{"formula": "Mg2YSnN", "sg": "P4/mmm", "case": "neutral Mg-on-Sn antisite defect, 30-site supercell", "xc": "PBEsol", "electronic density of states near the Fermi level (within about 0.4 eV) [states/eV per atom]": 0.175}
{"formula": "Ti2Co", "sg": "I4/mcm", "case": "neutral Ti-on-Co antisite defect, 24-site supercell", "xc": "MS-PBEl", "electronic density of states near the Fermi level (within about 0.4 eV) [states/eV per atom]": 1.274}
{"formula": "Ba3Pd4Zn4", "sg": "I-42m", "case": "Au substituting for Zn, 1 in 12", "xc": "r2SCAN+D3(BJ)-ATM+SOC", "electronic density of states near the Fermi level (within about 0.4 eV) [states/eV per atom]": 0.524}
{"formula": "LuCo3B2", "sg": "P6/mmm", "xc": "PBEsol", "electronic density of states near the Fermi level (within about 0.4 eV) [states/eV per atom]": 0.631}